Computed values

Compound & Symmetry & Functional & Result \\
\hline
MgCd2ZnS4 & Pm & r2SCAN meta-GGA & V/N 23.2 A^3/atom \\
BeCd2STe2 & P63mc & PET-OMat-S+D3(BJ) (machine-learned potential) & modulus of rigidity (Hill average) 15.41 GPa; VRH Young's modulus 41.90 GPa; elastic modulus C11 67.81 GPa; elastic modulus C12 35.29 GPa; elastic modulus C13 34.84 GPa; elastic modulus C33 113.2 GPa \\